Simulation summary

When the (1 0 0) facet of tetragonal PdMg2 (space group No. 140) (9.5 Å thick) is calculated with mBEEF, the density of states within about 0.2 eV of the Fermi energy is 0.394 states/eV per atom.